Computed values

crystal	case	method	remark	result
CH2CHCHO* + O* -> CH2CHCO* + OH* on Ru (0001)	-	optB88-vdW//rev-vdW-DF2	not checked against measurements	reaction energy (each species adsorbed separately) 0.45 eV
otherwise clean Ge0.875Sn0.125(001)-2×1, strained to the lattice of Ge (−1.9%)	reaction H* + H* → H2(g) (recombinative desorption) at neighbouring atoms of two dimers in one row (Ge-H and Ge-H), 2.56 nm² cell	HSE06-D3(BJ)//r2SCAN+rVV10	not checked against measurements; a state with two lone dangling bonds may have a lower, spin-polarized form; one random arrangement of the alloy	reaction energy (to the separated products) 1.00 eV; reaction energy (to the adsorbed products, before desorption) 0.90 eV; desorption energy of the gaseous product 0.10 eV
the reaction CFO* → CO* + F* on Co(0001)	-	optB88-vdW//rev-vdW-DF2	not checked against measurements	reaction energy (each species adsorbed separately) -1.36 eV
the reaction SiClN(CH3)2* → SiN(CH3)2* + Cl* on Si-terminated TaSi2(10-12)	-	optB88-vdW//rev-vdW-DF2	not checked against measurements	reaction energy (each species adsorbed separately) -0.08 eV
the reaction AlH(CH3)2Br* + ScBr2* → Al(CH3)2Br* + ScHBr2* on Al/Sc-terminated Al3Sc(111)	-	RPBE//rev-vdW-DF2	this method puts whole depositions too far uphill	reaction energy (each species adsorbed separately) -0.11 eV
hydrogen-covered Si0.5Ge0.5 (001) surface with 2×1 periodicity, apart from the reaction site, with in-plane lattice constrained to silicon (ε = −2.0%)	reaction Cl* + H* → HCl(g) (recombinative desorption) at neighbouring atoms of two dimers in one row (Si-Cl and Ge-H), A = 2.36 nm² per surface cell	r2SCAN+rVV10	not checked against measurements; a state with two lone dangling bonds may have a lower, spin-polarized form; one random arrangement of the alloy	reaction energy (to the separated products) 2.93 eV
H2O* + Cl* -> HCl* + OH* on Mo (110)	-	RPBE//rev-vdW-DF2	not checked against measurements	reaction energy (each species adsorbed separately) 1.10 eV
the reaction HN(CH3)2* → N(CH3)2* + H* on Al/Ni-terminated NiAl(110)	-	rev-vdW-DF2	not checked against measurements	reaction energy (each species adsorbed separately) 0.38 eV